Calculated properties

Q: What does RPBE//rev-vdW-DF2 give for the reaction BHOC(CH3)(CHC(CH3)(O))* → acac* + BH* on Ru(10-11) (acac: acetylacetonate) (remark: not checked against measurements)?
A: The reaction energy relative to isolated adsorbed species, without coadsorbate interactions is -0.40 eV.

Task: estimate the optB88-vdW//rev-vdW-DF2 result for N2H4* → NH2NH* + H* on Mo(110) precovered with 2.7 CH2CHCH2/nm² (surface cell area 1.12 nm²) (remark: not checked against measurements).
Answer: reaction energy relative to isolated adsorbed species, without coadsorbate interactions -1.42 eV